DFT results

| Compound | System | Functional | Remark | Result |
|---|---|---|---|---|
| otherwise pristine 2×1-reconstructed silicon (001) surface | band of the Ge-Cl stretch of Cl bonded to Ge (one mode per cell) at the reacting site before the step Cl* + H* → HCl(g) (at neighbouring atoms of two dimers in one row (Ge-Cl and Ge-H)), 2.4 nm² surface cell | r²SCAN+rVV10 | - | average length of the bonds undergoing the stretching vibration 2.202 Å; interatomic force constant along the bond axis, from the Cartesian Hessian 10.7 eV/Å² |
| SiO2(101) (α-cristobalite, 4.9 single silanols/nm²) | band of the C-C stretch of CH bonded to two C (mixed with the bend of CH bonded to two C; the 2nd highest in wavenumber of 4 such; one mode per cell) at the reacting site after the step O-H* + SiPh(OMe)3 → O-SiPh(OMe)2* + MeOH, 1.6 nm² surface cell | GGA-PBEsol | the product may have lower forms | average length of the bonds undergoing the stretching vibration 1.397 Å |